1. an isolated pair of neutral Sb and Ba atoms, lowest electronic state found, classical scattering by the repulsive part of the potential, by centre-of-mass energy: scalar-relativistic LDA (remark: not checked against measurements) momentum-transfer cross section (at 100 eV) 6.24 Å², momentum-transfer cross section (at 300 eV) 3.87 Å², momentum-transfer cross section (at 1000 eV) 2.14 Å², momentum-transfer cross section (at 3000 eV) 1.14 Å²
2. free pair of neutral silicon and lutetium atoms, lowest electronic state obtained, classical binary collision, repulsive part of the potential only, energy in the centre-of-mass frame: scalar-relativistic ωB97M-V (remark: not checked against measurements) momentum-transfer cross section (at 100 eV) 3.93 Å², momentum-transfer cross section (at 300 eV) 2.39 Å², momentum-transfer cross section (at 1000 eV) 1.22 Å², momentum-transfer cross section (at 3000 eV) 0.619 Å²
3. free pair of neutral barium and tantalum atoms, lowest electronic state obtained, classical binary collision, repulsive part of the potential only, energy in the centre-of-mass frame: scalar-relativistic ωB97M-V (remark: not checked against measurements) momentum-transfer cross section (at 100 eV) 5.83 Å², momentum-transfer cross section (at 300 eV) 3.77 Å², momentum-transfer cross section (at 1000 eV) 2.15 Å², momentum-transfer cross section (at 3000 eV) 1.21 Å²
4. free pair of neutral aluminum and tellurium atoms, lowest electronic state obtained, classical binary collision, repulsive part of the potential only, energy in the centre-of-mass frame: scalar-relativistic CCSD(T) (remark: not checked against measurements) momentum-transfer cross section (at 100 eV) 4.00 Å², momentum-transfer cross section (at 300 eV) 2.37 Å²
5. free pair of neutral lithium and lead atoms, lowest electronic state obtained, classical binary collision, repulsive part of the potential only, energy in the centre-of-mass frame: scalar-relativistic r²SCAN (remark: not checked against measurements) momentum-transfer cross section (at 100 eV) 2.46 Å², momentum-transfer cross section (at 300 eV) 1.31 Å², momentum-transfer cross section (at 1000 eV) 0.573 Å², momentum-transfer cross section (at 3000 eV) 0.241 Å²
6. an isolated pair of neutral F and Mn atoms, lowest electronic state found, classical scattering by the repulsive part of the potential, by centre-of-mass energy: scalar-relativistic Hartree-Fock (remark: not checked against measurements) momentum-transfer cross section (at 100 eV) 2.29 Å², momentum-transfer cross section (at 300 eV) 1.25 Å², momentum-transfer cross section (at 1000 eV) 0.621 Å², momentum-transfer cross section (at 3000 eV) 0.272 Å²
7. an isolated pair of neutral Nb and Tc atoms, lowest electronic state found, classical scattering by the repulsive part of the potential, by centre-of-mass energy: scalar-relativistic MP2 (remark: not checked against measurements; less sure, as one determinant describes the pair poorly; far from CCSD(T), as second order isn't enough) momentum-transfer cross section (at 100 eV) 4.30 Å², momentum-transfer cross section (at 300 eV) 2.96 Å², momentum-transfer cross section (at 1000 eV) 1.74 Å², momentum-transfer cross section (at 3000 eV) 0.917 Å²
8. free pair of neutral rubidium and rhodium atoms, lowest electronic state obtained, classical binary collision, repulsive part of the potential only, energy in the centre-of-mass frame: scalar-relativistic CCSD(T) (remark: not checked against measurements; less sure, as one determinant describes the pair poorly) momentum-transfer cross section (at 100 eV) 4.59 Å², momentum-transfer cross section (at 300 eV) 3.01 Å², momentum-transfer cross section (at 1000 eV) 1.70 Å², momentum-transfer cross section (at 3000 eV) 0.885 Å²
9. free pair of neutral molybdenum and palladium atoms, lowest electronic state obtained, classical binary collision, repulsive part of the potential only, energy in the centre-of-mass frame: scalar-relativistic ωB97M-V (remark: not checked against measurements) momentum-transfer cross section (at 100 eV) 4.60 Å², momentum-transfer cross section (at 300 eV) 3.04 Å², momentum-transfer cross section (at 1000 eV) 1.79 Å², momentum-transfer cross section (at 3000 eV) 0.969 Å²
10. free pair of neutral arsenic and silver atoms, lowest electronic state obtained, classical binary collision, repulsive part of the potential only, energy in the centre-of-mass frame: scalar-relativistic CCSD(T) (remark: not checked against measurements) momentum-transfer cross section (at 100 eV) 4.46 Å², momentum-transfer cross section (at 300 eV) 2.91 Å²
11. free pair of neutral hydrogen and chromium atoms, lowest electronic state obtained, classical binary collision, repulsive part of the potential only, energy in the centre-of-mass frame: scalar-relativistic Hartree-Fock (remark: not checked against measurements) momentum-transfer cross section (at 100 eV) 0.792 Å², momentum-transfer cross section (at 300 eV) 0.357 Å², momentum-transfer cross section (at 1000 eV) 0.117 Å², momentum-transfer cross section (at 3000 eV) 0.0323 Å²
12. free pair of neutral rhenium and platinum atoms, lowest electronic state obtained, classical binary collision, repulsive part of the potential only, energy in the centre-of-mass frame: scalar-relativistic ωB97M-V (remark: not checked against measurements) momentum-transfer cross section (at 100 eV) 5.30 Å², momentum-transfer cross section (at 300 eV) 3.63 Å², momentum-transfer cross section (at 1000 eV) 2.21 Å², momentum-transfer cross section (at 3000 eV) 1.31 Å²
13. an isolated pair of neutral Xe and Os atoms, lowest electronic state found, classical scattering by the repulsive part of the potential, by centre-of-mass energy: scalar-relativistic MP2 (remark: not checked against measurements; less sure, as one determinant describes the pair poorly) momentum-transfer cross section (at 100 eV) 5.84 Å², momentum-transfer cross section (at 300 eV) 3.84 Å², momentum-transfer cross section (at 1000 eV) 2.21 Å², momentum-transfer cross section (at 3000 eV) 1.24 Å²
14. an isolated pair of neutral Ne and Mg atoms, lowest electronic state found, classical scattering by the repulsive part of the potential, by centre-of-mass energy: scalar-relativistic CCSD(T) (remark: not checked against measurements) momentum-transfer cross section (at 100 eV) 2.27 Å², momentum-transfer cross section (at 300 eV) 1.16 Å², momentum-transfer cross section (at 1000 eV) 0.465 Å², momentum-transfer cross section (at 3000 eV) 0.185 Å²
15. free pair of neutral argon and germanium atoms, lowest electronic state obtained, classical binary collision, repulsive part of the potential only, energy in the centre-of-mass frame: scalar-relativistic LDA (remark: not checked against measurements) momentum-transfer cross section (at 100 eV) 3.69 Å², momentum-transfer cross section (at 300 eV) 2.11 Å², momentum-transfer cross section (at 1000 eV) 1.05 Å², momentum-transfer cross section (at 3000 eV) 0.512 Å²
16. an isolated pair of neutral Al and Co atoms, lowest electronic state found, classical scattering by the repulsive part of the potential, by centre-of-mass energy: scalar-relativistic CCSD(T) (remark: not checked against measurements; less sure, as one determinant describes the pair poorly) momentum-transfer cross section (at 100 eV) 2.82 Å², momentum-transfer cross section (at 300 eV) 1.69 Å², momentum-transfer cross section (at 1000 eV) 0.811 Å², momentum-transfer cross section (at 3000 eV) 0.371 Å²
17. isolated neutral W–W diatomic system, lowest electronic state obtained, classical binary collision, repulsive part of the potential only, energy in the centre-of-mass frame: scalar-relativistic r²SCAN (remark: not checked against measurements) momentum-transfer cross section (at 100 eV) 4.92 Å², momentum-transfer cross section (at 300 eV) 3.43 Å², momentum-transfer cross section (at 1000 eV) 2.11 Å², momentum-transfer cross section (at 3000 eV) 1.26 Å²
18. free pair of neutral aluminum and bromine atoms, lowest electronic state obtained, classical binary collision, repulsive part of the potential only, energy in the centre-of-mass frame: scalar-relativistic CCSD(T) (remark: not checked against measurements) momentum-transfer cross section (at 100 eV) 3.51 Å², momentum-transfer cross section (at 300 eV) 1.96 Å², momentum-transfer cross section (at 1000 eV) 0.977 Å², momentum-transfer cross section (at 3000 eV) 0.447 Å²
19. free pair of neutral chromium and molybdenum atoms, lowest electronic state obtained, classical binary collision, repulsive part of the potential only, energy in the centre-of-mass frame: scalar-relativistic ωB97M-V (remark: not checked against measurements) momentum-transfer cross section (at 100 eV) 3.48 Å², momentum-transfer cross section (at 300 eV) 2.31 Å², momentum-transfer cross section (at 1000 eV) 1.34 Å², momentum-transfer cross section (at 3000 eV) 0.692 Å²
20. free pair of neutral manganese and iodine atoms, lowest electronic state obtained, classical binary collision, repulsive part of the potential only, energy in the centre-of-mass frame: scalar-relativistic Hartree-Fock (remark: not checked against measurements) momentum-transfer cross section (at 100 eV) 4.81 Å², momentum-transfer cross section (at 300 eV) 2.93 Å², momentum-transfer cross section (at 1000 eV) 1.52 Å², momentum-transfer cross section (at 3000 eV) 0.790 Å²
21. free pair of neutral arsenic and indium atoms, lowest electronic state obtained, classical binary collision, repulsive part of the potential only, energy in the centre-of-mass frame: scalar-relativistic Hartree-Fock (remark: not checked against measurements) momentum-transfer cross section (at 100 eV) 4.61 Å², momentum-transfer cross section (at 300 eV) 2.96 Å², momentum-transfer cross section (at 1000 eV) 1.66 Å², momentum-transfer cross section (at 3000 eV) 0.864 Å²
22. an isolated pair of neutral Fe and Pt atoms, lowest electronic state found, classical scattering by the repulsive part of the potential, by centre-of-mass energy: scalar-relativistic PBE0 (remark: not checked against measurements) momentum-transfer cross section (at 100 eV) 4.15 Å², momentum-transfer cross section (at 300 eV) 2.71 Å², momentum-transfer cross section (at 1000 eV) 1.58 Å², momentum-transfer cross section (at 3000 eV) 0.884 Å²
23. free pair of neutral magnesium and tantalum atoms, lowest electronic state obtained, classical binary collision, repulsive part of the potential only, energy in the centre-of-mass frame: scalar-relativistic r²SCAN (remark: not checked against measurements) momentum-transfer cross section (at 100 eV) 3.82 Å², momentum-transfer cross section (at 300 eV) 2.23 Å², momentum-transfer cross section (at 1000 eV) 1.14 Å², momentum-transfer cross section (at 3000 eV) 0.572 Å²
24. an isolated pair of neutral Ge and Cd atoms, lowest electronic state found, classical scattering by the repulsive part of the potential, by centre-of-mass energy: scalar-relativistic LDA (remark: not checked against measurements) momentum-transfer cross section (at 100 eV) 4.45 Å², momentum-transfer cross section (at 300 eV) 2.89 Å², momentum-transfer cross section (at 1000 eV) 1.58 Å², momentum-transfer cross section (at 3000 eV) 0.833 Å²
25. an isolated pair of neutral Se and Bi atoms, lowest electronic state found, classical scattering by the repulsive part of the potential, by centre-of-mass energy: scalar-relativistic ωB97M-V (remark: not checked against measurements) momentum-transfer cross section (at 100 eV) 5.31 Å², momentum-transfer cross section (at 300 eV) 3.41 Å², momentum-transfer cross section (at 1000 eV) 1.94 Å², momentum-transfer cross section (at 3000 eV) 1.06 Å²
26. free pair of neutral hydrogen and ruthenium atoms, lowest electronic state obtained, classical binary collision, repulsive part of the potential only, energy in the centre-of-mass frame: scalar-relativistic r²SCAN (remark: not checked against measurements) momentum-transfer cross section (at 100 eV) 1.05 Å², momentum-transfer cross section (at 300 eV) 0.512 Å², momentum-transfer cross section (at 1000 eV) 0.179 Å², momentum-transfer cross section (at 3000 eV) 0.0567 Å²
27. an isolated pair of neutral F and Si atoms, lowest electronic state found, classical scattering by the repulsive part of the potential, by centre-of-mass energy: scalar-relativistic PBE0 (remark: not checked against measurements) momentum-transfer cross section (at 100 eV) 2.07 Å², momentum-transfer cross section (at 300 eV) 1.17 Å², momentum-transfer cross section (at 1000 eV) 0.477 Å², momentum-transfer cross section (at 3000 eV) 0.191 Å²
28. free pair of neutral tellurium and bismuth atoms, lowest electronic state obtained, classical binary collision, repulsive part of the potential only, energy in the centre-of-mass frame: scalar-relativistic Hartree-Fock (remark: not checked against measurements) momentum-transfer cross section (at 100 eV) 6.34 Å², momentum-transfer cross section (at 300 eV) 4.12 Å², momentum-transfer cross section (at 1000 eV) 2.40 Å², momentum-transfer cross section (at 3000 eV) 1.33 Å²
29. free pair of neutral rubidium and thallium atoms, lowest electronic state obtained, classical binary collision, repulsive part of the potential only, energy in the centre-of-mass frame: scalar-relativistic MP2 (remark: not checked against measurements) momentum-transfer cross section (at 100 eV) 5.58 Å², momentum-transfer cross section (at 300 eV) 3.51 Å², momentum-transfer cross section (at 1000 eV) 2.00 Å², momentum-transfer cross section (at 3000 eV) 1.09 Å²
30. free pair of neutral chlorine and selenium atoms, lowest electronic state obtained, classical binary collision, repulsive part of the potential only, energy in the centre-of-mass frame: scalar-relativistic LDA (remark: not checked against measurements) momentum-transfer cross section (at 100 eV) 3.73 Å², momentum-transfer cross section (at 300 eV) 2.19 Å², momentum-transfer cross section (at 1000 eV) 1.08 Å², momentum-transfer cross section (at 3000 eV) 0.518 Å²
31. free pair of neutral carbon and xenon atoms, lowest electronic state obtained, classical binary collision, repulsive part of the potential only, energy in the centre-of-mass frame: scalar-relativistic r²SCAN (remark: not checked against measurements) momentum-transfer cross section (at 100 eV) 3.19 Å², momentum-transfer cross section (at 300 eV) 1.76 Å², momentum-transfer cross section (at 1000 eV) 0.812 Å², momentum-transfer cross section (at 3000 eV) 0.349 Å²
32. an isolated pair of neutral Te and W atoms, lowest electronic state found, classical scattering by the repulsive part of the potential, by centre-of-mass energy: scalar-relativistic Hartree-Fock (remark: not checked against measurements) momentum-transfer cross section (at 100 eV) 5.93 Å², momentum-transfer cross section (at 300 eV) 3.76 Å², momentum-transfer cross section (at 1000 eV) 2.12 Å², momentum-transfer cross section (at 3000 eV) 1.19 Å²